DFT results

* α-AlF<sub>3</sub>(01-12) with one extra AlF<sub>3</sub> formula unit, reaction Al* + PMe3(g) → Al(PMe3)* at the added Al atom (originally bonded to 5 F), 1.92 nm² supercell: r²SCAN+rVV10 (remark: not checked against measurements; a state may be metastable) reaction energy of the ligand's uptake -0.99 eV
* interstitial C at the coincidence interface of B20 CoSi(001) with N-terminated TiN(111), most stable interstitial site, one solute atom per 1.15 nm², matched at 6:15 surface cells, rotated by 0°, TiN strained by 1.5% and -2.4%: r²SCAN (remark: not checked against measurements; an idealized interface, with no sites tried inside the TiN; may not be fully relaxed; the host has moments that may be an artifact; the interface was relaxed in a higher electronic state) energy of the segregated solute minus that of the solute at an interstitial site in bulk CoSi -3.95 eV
* Cl atom elimination from PCl<sub>2</sub>(NCO) upon gas-phase electron capture to leave the PCl(NCO)⁻ anion: r²SCAN-D4//ωB97X-D3(BJ) (remark: not checked against measurements) 0 K thermochemical limit for the reaction 1.73 eV
* the gas-phase dissociative ionization e⁻ + IrH2Cl2 → IrHCl2⁺ + H + 2 e⁻: PBE0-D3(BJ)//ωB97X-D3(BJ) (remark: not checked against measurements) 0 K thermochemical limit for the reaction 12.23 eV
* alpha-quartz SiO2 (P3221), interstitial H next to interstitial O, net spin 1 μB at charge 0 and 0 μB at charge -1, in a metastable form at charge 0: HSE06 (remark: one vibration describes it poorly; such barriers missed their lab check, and real ones can be far lower) Marcus electron-capture barrier, q = 0 1.29 eV
* clean (110) surface of tungsten, dichlorobis(cyclopentadienyl)hafnium adsorbed on a full inhibitor layer of acetic acid (bound by AcOH → C2H3O2* + ½ H2; 7.4 per nm²), surface cell area 1.48 nm²: transition-state theory on r²SCAN+rVV10 (remark: not checked against measurements; with estimated vibrations) log10(k<sub>des</sub>/s⁻¹) for molecular desorption at 150 °C 12.4
* gas-phase reaction MoO2Br2 + SiH(OSiH3)3 → MoH(O)2Br + SiBr(OSiH3)3, second reactant: a molecular model of a hydride; surface modeled: silica: PBE0-D3(BJ)//ωB97X-D3(BJ) (remark: not checked against measurements) enthalpy of reaction at 298 K 38.2 kJ/mol
* MoFCl → MoCl + F (gas phase): ωB97M-V//ωB97X-D3(BJ) (remark: not checked against measurements) 0 K bond dissociation energy 5.10 eV
* Pd grown pseudomorphically on the clean TiN(100) surface: PBEsol (remark: the same calculation in r2SCAN+rVV10 missed its lab check on wetting) film growth energy per atom for ML 1 with unstrained bulk metal as the reference (negative sign = wetting) 0.75 eV, formation energy per atom of monolayer 2 relative to the unstrained bulk metal -0.10 eV, formation energy per atom of monolayer 3 relative to the unstrained bulk metal 0.14 eV, γ(1 ML/substrate) − γ(bare substrate), with μ<sub>metal</sub> = E<sub>bulk</sub> 1.35 J m⁻², per-atom atomization energy of the first adsorbed monolayer, to free atoms and the bare substrate 3.69 eV
* H-covered Si(110), reaction SiHCl(g) + H* → SiH2Cl* (insertion in a surface bond) at a surface Si atom, 1.25 nm² cell: transition-state theory on rev-vdW-DF2//r²SCAN+rVV10 (remark: not checked against measurements) log10 of the rate constant in s⁻¹ from the adsorbed state at 1000 °C 11.8
* O interstitial at the asymmetric 70° (10 -6 -4 1)/(8 -6 -2 -9) grain boundary in hcp Ru, stability rank 100 (of 137 sites, from the most stable down) by ML interatomic potential, 0.99 solute atoms per nm² of area: r²SCAN smallest distance between an oxygen atom and any ruthenium atom 1.99 Å, QTAIM (Bader) atomic charge of the O solute -0.99 e, volume of the Voronoi polyhedron around the O solute 11.1 Å3
* reduced-density amorphous InGaZnO<sub>4</sub> (ρ = 5.53 g cm⁻³), Ga atom (neighbours O at 1.82, 1.86 and 1.88 Å; nearest metal In at 2.97 Å; 3.99 Å from the defect) with the most spin in its sphere at an O vacancy (charge +1; the missing O was bonded to 1 Ga and 2 Zn; nearest metals Ga at 1.8 Å, Zn at 1.9 Å, Zn at 2.2 Å, Zn at 3.2 Å and Zn at 3.5 Å): HSE06 on r²SCAN geometries (remark: a learned potential made the glass; this form is never the stable one in HSE06) N<sub>s</sub>↑ − N<sub>s</sub>↓ in the atom's PAW sphere 0.088 electrons, p spin population ρ<sub>p</sub> inside the atom's PAW sphere 0.092 electrons, d-orbital spin population in the atom's PAW sphere 0.015 electrons
* gas-phase reaction Si(CH3)3(OH) → Si(CH2)(CH3)2 + H2O: PBE0-D3(BJ) (remark: the same calculation in ωB97M-V missed its lab check on main-group barriers; the saddle lies below the separated products) Eyring activation enthalpy at 298 K (single step) 292.5 kJ/mol, entropy of activation at 298 K and 1 bar for a single step -3 J/(mol K)
* reaction Ir(MeCp)(cod)* + O* → Ir(MeCp)* + cyclo[CH(O)CH2CH2CHCHCH2CH2CH]* on Ir(111), cod: 1,5-cyclooctadiene: harmonic transition-state theory on r²SCAN+rVV10//rev-vdW-DF2 (remark: the same calculation in rev-vdW-DF2 missed its lab check on barriers; the path may rise further; only an estimate, as no saddle converged) base-10 logarithm of the per-site forward rate constant in s⁻¹ at 200 °C and unit coverages -6.5, base-10 logarithm of the per-site forward rate constant in s⁻¹ at 300 °C and unit coverages -3.0, base-10 logarithm of the per-site forward rate constant in s⁻¹ at 400 °C and unit coverages -0.5, common logarithm of the rate constant of the back reaction in s⁻¹ per site, at 300 °C and unit coverages -22.3
* amorphous In-Ga-Zn oxide (In:Ga:Zn = 2:2:1), H atom (of a hydroxyl; nearest O at 0.975 and 2.01 Å; its O has Ga at 1.90 Å (which has 4 O), In at 2.26 Å (5 O)) at interstitial H (charge -1; as a hydroxyl; nearest metals Ga at 2.3 Å, Ga at 2.8 Å, In at 2.9 Å, Zn at 2.9 Å and In at 3.3 Å): HSE06 on r²SCAN geometries (remark: such values missed their lab check, which had only other elements; a learned potential made the glass; metals trap two of the electrons, and in HSE06 such forms are almost never as stable as charge +1; includes a lasting rearrangement of the glass) ²H quadrupole coupling constant C_Q 0.273 MHz, asymmetry parameter of the nuclear quadrupole interaction 0.10
* amorphous indium gallium oxide with an atomic In:Ga ratio of 3:1, In atom (bonded to 6 O; 3.85 Å from the defect) at an O vacancy (charge +2; the missing O was bonded to 4 In and 1 Ga; nearest metals Ga at 2.2 Å, In at 2.2 Å, In at 2.4 Å, In at 2.5 Å and In at 2.6 Å): r²SCAN (remark: such values missed their lab check, which had only other elements; a learned potential made the glass; includes a lasting rearrangement of the glass) QCC C_Q for In-115 -281 MHz, asymmetry parameter of the nuclear quadrupole interaction 0.08
* conversion of NH* + O* to OH* + N* over IrSi(011) with Si termination (b the shortest axis, c the longest): harmonic transition-state theory on r²SCAN+rVV10//rev-vdW-DF2 (remark: the same calculation in rev-vdW-DF2 missed its lab check on barriers) base-10 logarithm of the per-site forward rate constant in s⁻¹ at 200 °C and unit coverages 11.7, base-10 logarithm of the per-site forward rate constant in s⁻¹ at 300 °C and unit coverages 11.9, base-10 logarithm of the per-site forward rate constant in s⁻¹ at 400 °C and unit coverages 12.1, common logarithm of the rate constant of the back reaction in s⁻¹ per site, at 300 °C and unit coverages 9.0
* dissociative electron attachment to gas-phase RuI(CO)<sub>4</sub> yielding I⁻ and Ru(CO)<sub>4</sub>: PBE0-D3(BJ)//ωB97X-D3(BJ) (remark: not checked against measurements) 0 K thermochemical limit for the reaction -0.97 eV
* Mn at the Rh(111)/α-quartz SiO<sub>2</sub>(0001) coincidence interface with O-terminated SiO<sub>2</sub>, solute coverage 1 atom per 0.81 nm², 13:4 coincidence cell, 13.9° rotation, SiO<sub>2</sub> strained -1.5% and -1.5%: PBEsol (remark: not checked against measurements; an idealized interface, with no sites tried inside the SiO2) solute segregation energy to the lowest-energy site from a substitutional site in bulk Rh (negative if bound) -0.82 eV
* CO<sub>2</sub>* → CO* + O* on Co/Si-terminated CoSi<sub>2</sub>(110): harmonic transition-state theory on RPBE//rev-vdW-DF2 (remark: the reactant is unbound in this method, so this means little) decadic logarithm of the forward rate coefficient in s⁻¹ at 200 °C 12.1, decadic logarithm of the forward rate coefficient in s⁻¹ at 300 °C 12.4, decadic logarithm of the forward rate coefficient in s⁻¹ at 400 °C 12.7
* hcp Co (P63/mmc), Mg on Co's site next to a vacancy of Co, in the lowest form on its migration path: RPBE local magnetic moment on the solute atom -0.1 μB, total magnetization change on defect formation -3.6 μB
* AlPd (P2<sub>1</sub>3, cubic), Pd-rich by 0.2 at.%: RPBE + transition-state theory with r²SCAN vibrations (remark: the same calculation in r2SCAN missed its lab check on diffusion in compounds) Arrhenius activation energy of the Pd net-transport diffusion coefficient (not the tracer one) at 300 °C 1.69 eV, log₁₀ of the Pd diffusivity for net mass transport (not the tracer diffusivity) in cm²/s at 100 °C -27.7, log₁₀ of the Pd diffusivity for net mass transport (not the tracer diffusivity) in cm²/s at 300 °C -19.8, log₁₀ of the Pd diffusivity for net mass transport (not the tracer diffusivity) in cm²/s at 400 °C -17.6
* amorphous indium zinc oxide with an atomic In:Zn ratio of 1:1, O atom (bonded to 3 In and 1 Zn; 3.89 Å from the defect) at interstitial H (charge -1; as H on metal; nearest metals In at 1.8 Å, Zn at 1.9 Å, In at 2.5 Å, In at 2.8 Å and Zn at 2.8 Å): r²SCAN (remark: such values missed their lab check; a learned potential made the glass; usually not the lowest form at this charge) NQCC C_Q for ¹⁷O -1.71 MHz, asymmetry parameter of the nuclear quadrupole interaction 0.67
* C (Fd-3m, cubic), fully relaxed (001)[110] shear deformation: r²SCAN (remark: past the first instability in r2SCAN) minimum C–C distance at maximum stress among atoms that are neighbors in the unstrained crystal 1.44 Å, maximum C-C distance at maximum stress among pairs that are neighbors at zero strain 1.78 Å
* Al<sub>2</sub>Cu (I4/mcm, tetragonal), magnesium diffusing by the vacancy mechanism, replacing aluminum, with an aluminum-site vacancy as its partner: RPBE on r²SCAN geometries (remark: not checked against measurements) solute–vacancy binding energy (positive = attractive) 0.54 eV
* amorphous In-Ga-Zn-O (In:Ga:Zn = 4:1:1), Zn atom (bonded to 5 O; 2.70 Å from the defect) at an O vacancy (charge +2; the missing O was bonded to 3 In and 1 Zn; nearest metals In at 2.3 Å, In at 2.4 Å, In at 2.4 Å, Zn at 2.7 Å and Ga at 3.6 Å): r²SCAN (remark: not checked against measurements; a learned potential made the glass; includes a lasting rearrangement of the glass; without the cell's charged background, about 0.2 eV higher per unit of positive charge; with the core hole its sign may differ) Zn 1s XPS binding energy shift (initial-state approximation) referenced to the mean of all Zn sites in the defect-free film 0.00 eV, defect-induced initial-state shift in the Zn 1s binding energy of the same atom 0.40 eV
* the gas-phase dissociation ZrCl3(OPh) → ZrCl2(OPh) + Cl: ωB97M-V//ωB97X-D3(BJ) (remark: not checked against measurements) 0 K bond dissociation energy 4.95 eV
* gas-phase reaction SnMe3(NEt2) → SnMe3(NHEt) + C2H4: ωB97M-V//PBE0-D3(BJ) (remark: not checked against measurements) one-step enthalpy of the transition state relative to the reactants at 298 K 250.6 kJ/mol, single-step Gibbs free energy barrier at 298 K and 1 bar 250 kJ/mol, single-step Gibbs free energy barrier at 500 K and 1 bar 250 kJ/mol, single-step Gibbs free energy barrier at 700 K and 1 bar 251 kJ/mol
* C<sub>2</sub>H<sub>4</sub> adsorbed on H-terminated 4H-SiC(0001), with one H on each top Si atom, intact molecule, surface coverage 1.02 nm^-2: r²SCAN+rVV10 slab deformation energy 0.00 eV, ΔE<sub>def</sub> of the adsorbate 0.00 eV, interaction energy (E<sub>int</sub>) of the distorted fragments, adsorbate and surface -0.14 eV, non-local van der Waals contribution to the adsorption energy -0.11 eV, change in zero-point energy upon adsorption 0.02 eV, highest harmonic vibrational frequency of the adsorbate 3218 cm⁻¹
* an isolated pair of neutral Xe atoms, lowest electronic state found, relative to the separate atoms: scalar-relativistic Hartree-Fock (remark: the same calculation in r2SCAN missed its lab check on noble gases' repulsion below 80 eV) interatomic potential at 0.35 Å 10381.2 eV, interatomic potential at 0.4 Å 7259.1 eV, interatomic potential at 0.45 Å 5215.2 eV, interatomic potential at 0.5 Å 3842.2 eV, interatomic potential at 0.6 Å 2143.1 eV, interatomic potential at 0.7 Å 1308.3 eV
* unsupported (101) nanosheet comprising 4 cationic layers of t-ZrO<sub>2</sub> (P42/nmc), hkl relative to a 3.6 Å × 3.6 Å × 5.2 Å cell, unpassivated: r²SCAN+rVV10 (remark: not checked against measurements) surface energy σ (mean of both faces) 1.46 J m⁻², excess energy over the monoclinic bulk crystal (space group P21/c) 577.8 meV per cation, energy of the uncleaved crystal above the bulk monoclinic phase (space group P21/c) 60.9 meV per cation, absolute vacuum-level difference between the two surfaces 0.00 eV
* gas-phase reaction CrO2(OiPr)2 → CrO2H(OiPr) + Me2CO: transition-state theory on ωB97M-V//PBE0-D3(BJ) (remark: not checked against measurements) base-10 logarithm of the high-pressure limiting rate constant (in s⁻¹) at 200 °C -6.4, base-10 logarithm of the high-pressure limiting rate constant (in s⁻¹) at 300 °C -2.9, base-10 logarithm of the high-pressure limiting rate constant (in s⁻¹) at 400 °C -0.4